Computed values

NaAgFeBr₄ [P2/m] / PBEsol+DMFT / maximum PM-phase persistent d-shell moment: 3.893 μ_B / largest unscreened (instantaneous) d-shell local moment: 3.907 μ_B
Sr₂Pd₂Mn₂SiGe₃ [C2] / PBEsol+DMFT / maximum PM-phase persistent d-shell moment: 2.906 μ_B / largest unscreened (instantaneous) d-shell local moment: 3.220 μ_B
L12 Ni₃Co, biaxially strained by +1.6% in the (001) plane / PBEsol+DMFT / maximum PM-phase persistent d-shell moment: 1.430 μ_B / largest unscreened (instantaneous) d-shell local moment: 1.802 μ_B / quasiparticle mass enhancement: 3.073
L12 MnPt₃ [Pm3̄m], +2% (111) biaxial strain, out-of-plane dimension fixed / PBEsol+DMFT / maximum PM-phase persistent d-shell moment: 4.036 μ_B / largest unscreened (instantaneous) d-shell local moment: 4.132 μ_B
La₂RuGe [Amm2] / PBEsol+DMFT / maximum PM-phase persistent d-shell moment: 0.000 μ_B / largest unscreened (instantaneous) d-shell local moment: 1.478 μ_B / quasiparticle mass enhancement: 1.046
dichromium triselenide (Cr₂Se₃) [R3̄c] / PBEsol+DMFT / maximum PM-phase persistent d-shell moment: 3.245 μ_B / largest unscreened (instantaneous) d-shell local moment: 3.451 μ_B
VSn2S6 [R-3] / PBEsol+DMFT / maximum PM-phase persistent d-shell moment: 0.571 μ_B / largest unscreened (instantaneous) d-shell local moment: 1.836 μ_B / quasiparticle mass enhancement: 1.452
CaTi2O4 [Cmcm] / PBEsol+DMFT / maximum PM-phase persistent d-shell moment: 0.227 μ_B / largest unscreened (instantaneous) d-shell local moment: 1.336 μ_B / quasiparticle mass enhancement: 1.447